{"formula": "TiCuSn4", "sg": "P4/mcc", "xc": "DFT (PBEsol)", "average DOS within approximately ±0.4 eV of the Fermi level [states/eV per atom]": 0.625, "Hill shear modulus [GPa]": 31.07, "aggregate Young's modulus Y (VRH) [GPa]": 83.01, "second-order elastic constant C11 [GPa]": 137.9, "second-order elastic constant C12 [GPa]": 60.30, "second-order elastic constant C13 [GPa]": 55.77}
{"formula": "Nb3Te4", "sg": "P63/m", "case": "Sn-on-Nb substitution, substituted fraction x = 1/12", "xc": "r2SCAN meta-GGA", "average DOS within approximately ±0.4 eV of the Fermi level [states/eV per atom]": 0.432}
{"formula": "Zr6NbRh5", "sg": "C2/m", "case": "Sc-on-Zr substitution (next to 2 Nb and 6 Rh), substituted fraction x = 1/12", "xc": "optB88-vdW", "average DOS within approximately ±0.4 eV of the Fermi level [states/eV per atom]": 0.758}
{"formula": "CaMgIn", "sg": "I4/mmm", "case": "neutral H at an interstitial site, simulation box of 30 atoms", "xc": "r²SCAN+rVV10", "average DOS within approximately ±0.4 eV of the Fermi level [states/eV per atom]": 0.582}
{"formula": "Y2PdGa", "sg": "Fm-3m", "xc": "r²SCAN+SOC", "average DOS within approximately ±0.4 eV of the Fermi level [states/eV per atom]": 0.567}
{"formula": "Sr2Au3Ga", "sg": "Pmm2", "xc": "HSE06 hybrid DFT", "average DOS within approximately ±0.4 eV of the Fermi level [states/eV per atom]": 0.457}
{"formula": "Cu3Al", "sg": "P63/mmc", "case": "neutral missing Cu atom, simulation box of 24 atoms", "xc": "DFT (PBEsol)", "remark": "doubtful", "average DOS within approximately ±0.4 eV of the Fermi level [states/eV per atom]": 0.319}
{"formula": "LaIr2GeSi", "sg": "I4mm", "xc": "r²SCAN+SOC", "average DOS within approximately ±0.4 eV of the Fermi level [states/eV per atom]": 0.358}
{"formula": "YZrCu4Si4", "sg": "P4/mmm", "xc": "HSE12s", "average DOS within approximately ±0.4 eV of the Fermi level [states/eV per atom]": 0.175}
{"formula": "Nb3AlC", "sg": "Cmcm", "xc": "WC", "average DOS within approximately ±0.4 eV of the Fermi level [states/eV per atom]": 0.468}
{"formula": "Pd2Au3AgIn3", "sg": "P-62m", "case": "neutral In-on-Au antisite, simulation box of 27 atoms", "xc": "r2SCAN meta-GGA", "average DOS within approximately ±0.4 eV of the Fermi level [states/eV per atom]": 0.314}
{"formula": "ZrTiNi2Ge4", "sg": "P4mm", "case": "Bi-on-Ge substitution (site 1 of 3), substituted fraction x = 1/16", "xc": "r2SCAN meta-GGA", "average DOS within approximately ±0.4 eV of the Fermi level [states/eV per atom]": 0.657}